Computed values

According to HSE06 hybrid DFT, TlP4N7 in Pmn2_1 has a calculated min. direct gap of 4.75 eV, a calculated E_g^SOC of 4.54 eV and a calculated minimum vertical band gap in the presence of SOC of 4.62 eV.

At the r²SCAN+U level, nickel palladium fluoride (NiPdF5) in P-1 shows a calculated min. direct gap of 1.24 eV.

According to HSE06 hybrid DFT, thallium barium iron fluoride (Tl2BaFe3F12) in C2/m has a calculated min. direct gap of 1.22 eV and a calculated E_g^SOC of 1.22 eV.

At the HSE06 hybrid DFT level, Sr3ScBi3 in C2/m shows a calculated min. direct gap of 1.34 eV, a calculated E_g^SOC of 0.85 eV and a calculated minimum vertical band gap in the presence of SOC of 1.12 eV.

When ZnS2 (Pa-3) is measured, the band gap is 2.7 eV. At the HSE06 hybrid DFT level, pyrite-type zinc disulfide shows a calculated min. direct gap of 2.86 eV and a calculated E_g^SOC of 2.50 eV.

According to HSE06 hybrid DFT, ordered Cs0.5K0.5I0.5Br0.5 in R3m has a calculated min. direct gap of 4.91 eV, a calculated E_g^SOC of 4.58 eV and a calculated minimum vertical band gap in the presence of SOC of 4.58 eV.

According to HSE06 hybrid DFT, C20H30Li2N2O12 in P-1 has a calculated min. direct gap of 3.14 eV and a calculated E_g^SOC of 3.14 eV.

At the HSE06 hybrid DFT level, lutetium plutonium oxide (LuPuO4) in P4/mmm shows a calculated min. direct gap of 1.57 eV.

At the HSE06 hybrid DFT level, Mn2O(PO4) in Pnma shows a calculated min. direct gap of 2.08 eV.

According to HSE06 hybrid DFT, RaGdCl5 in C2/c has a calculated min. direct gap of 5.27 eV and a calculated E_g^SOC of 5.09 eV.

According to r²SCAN+rVV10, Cs2NbTeS2 in C2/m has a calculated min. direct gap of 1.30 eV and a calculated E_g^SOC of 1.03 eV.

According to HSE06 hybrid DFT, yttrium bismuth palladium selenide (YBiPdSe3) in Cmcm has a calculated min. direct gap of 0.96 eV and a calculated E_g^SOC of 0.00 eV.

According to HSE06 hybrid DFT, potassium magnesium zinc chloride (KMgZnCl5) in C2/c has a calculated min. direct gap of 6.04 eV and a calculated E_g^SOC of 6.03 eV.

According to HSE06 hybrid DFT, bismuth gallium oxide (BiGaO3) in Pnma has a calculated min. direct gap of 4.27 eV, a calculated E_g^SOC of 3.28 eV and a calculated minimum vertical band gap in the presence of SOC of 3.58 eV.

At the HSE06 hybrid DFT level, ZnSnP4O12 in C2/c shows a calculated min. direct gap of 5.36 eV, a calculated E_g^SOC of 5.21 eV and a calculated minimum vertical band gap in the presence of SOC of 5.29 eV.

According to HSE06 hybrid DFT, Li2BeGeSe4 in I-4 has a calculated min. direct gap of 3.23 eV and a calculated E_g^SOC of 2.78 eV.